DFT results

HSE06 gives the Si 2p3/2 core level of SrSi2O5 in Cmce a binding energy from the valence band top of 99.61 eV.
r2SCAN gives Zr3PrF15 in R3m, #160 a highest polar longitudinal frequency of 664 cm-1.
r2SCAN predicts that ZnSn(BO3)2 in R-3 (at 600 K) has a lattice thermal conductivity within one 100 nm grain (a) of 4.4 W/(m K), a lattice thermal conductivity within one 100 nm grain (b) of 4.4 W/(m K) and a lattice thermal conductivity within one 100 nm grain (c) of 3.0 W/(m K).
r²SCAN with spin–orbit coupling gives electrons in BiBaO2Cl in Cmcm, #63 a Seebeck coefficient at 600 K (doping 1e+18 per cm³) of -683 μV/K, a Seebeck coefficient at 600 K (doping 1e+19 per cm³) of -484 μV/K, a Seebeck coefficient at 600 K (doping 1e+20 per cm³) of -288 μV/K and a Seebeck coefficient at 600 K (doping 1e+21 per cm³) of -103 μV/K.